a-GaZnO (Ga:Zn = 1:2), Ga atom (neighbours O at 1.81, 1.88 and 1.90 Å; nearest metal Zn at 2.55 Å; 2.13 Å from the defect) with the most spin in its sphere at an O vacancy holding one H (charge 0; as H on metal; the missing O was bonded to 2 Ga and 1 Zn; nearest metals Zn at 1.6 Å, Ga at 1.9 Å, Ga at 2.1 Å, Zn at 3.1 Å and Zn at 3.5 Å) | HSE06 on r2SCAN geometries (remark: not checked against measurements; a learned potential made the glass; this method's Ga and In couplings were 30 to 70% too small in two measured radicals; the isotropic part lacks core polarization; this form is never the stable one in HSE06) | isotropic component of the ⁶⁹Ga hyperfine coupling tensor: 2112 MHz | ⁶⁹Ga principal hyperfine coupling (smallest in magnitude): 2025 MHz | ⁶⁹Ga hyperfine principal value (intermediate in magnitude): 2033 MHz | largest-magnitude principal value of the ⁶⁹Ga hyperfine tensor: 2279 MHz
amorphous Ga-Zn oxide (Ga:Zn = 5:1), Ga atom (neighbours O at 1.83, 1.94, 1.94, 1.95 and 2.07 Å; nearest metal Ga at 3.16 Å; 5.96 Å from the defect) at an O vacancy holding one H (charge 0; as H on metal; the missing O was bonded to 3 Ga; nearest metals Ga at 1.5 Å, Ga at 2.9 Å, Ga at 3.1 Å, Ga at 3.2 Å and Ga at 3.3 Å) | HSE06 on r2SCAN geometries (remark: not checked against measurements; a learned potential made the glass; this method's Ga and In couplings were 30 to 70% too small in two measured radicals; the isotropic part lacks core polarization; this form is never the stable one in HSE06) | isotropic component of the ⁶⁹Ga hyperfine coupling tensor: 63.7 MHz | ⁶⁹Ga principal hyperfine coupling (smallest in magnitude): 60.3 MHz | ⁶⁹Ga hyperfine principal value (intermediate in magnitude): 60.5 MHz | largest-magnitude principal value of the ⁶⁹Ga hyperfine tensor: 70.4 MHz
amorphous multicomponent oxide with In, Ga and Zn cations in a mole ratio of 2:3:1, Ga atom (neighbours O at 1.80, 1.89 and 1.89 Å; nearest metal In at 2.85 Å; 2.37 Å from the defect) with the most spin in its sphere at an O vacancy holding one H (charge 0; as H on metal; the missing O was bonded to 2 In, 1 Ga and 1 Zn; nearest metals In at 2.0 Å, Zn at 2.2 Å, Ga at 2.4 Å, In at 2.9 Å and Ga at 3.5 Å) | r2SCAN meta-GGA (remark: not checked against measurements; a learned potential made the glass; it may ionize in a larger cell; this method's Ga and In couplings were 30 to 70% too small in two measured radicals; the isotropic part lacks core polarization; this form is never the stable one in HSE06) | isotropic component of the ⁶⁹Ga hyperfine coupling tensor: 1565 MHz | ⁶⁹Ga principal hyperfine coupling (smallest in magnitude): 1494 MHz | ⁶⁹Ga hyperfine principal value (intermediate in magnitude): 1498 MHz | largest-magnitude principal value of the ⁶⁹Ga hyperfine tensor: 1703 MHz
a-InGaO (In:Ga = 1:5), Ga atom (neighbours O at 1.84, 1.85, 1.90 and 1.91 Å; nearest metal Ga at 3.07 Å; 3.9 Å from the defect) at an O vacancy holding one H (charge 0; as H on metal; the missing O was bonded to 1 In and 2 Ga; nearest metals Ga at 1.8 Å, Ga at 2.2 Å, In at 2.2 Å, Ga at 2.9 Å and Ga at 3.3 Å) | HSE06 on r2SCAN geometries (remark: not checked against measurements; a learned potential made the glass; it may ionize in a larger cell; this method's Ga and In couplings were 30 to 70% too small in two measured radicals; the isotropic part lacks core polarization; this form is never the stable one in HSE06) | isotropic component of the ⁶⁹Ga hyperfine coupling tensor: 128 MHz | ⁶⁹Ga principal hyperfine coupling (smallest in magnitude): 117 MHz | ⁶⁹Ga hyperfine principal value (intermediate in magnitude): 119 MHz | largest-magnitude principal value of the ⁶⁹Ga hyperfine tensor: 147 MHz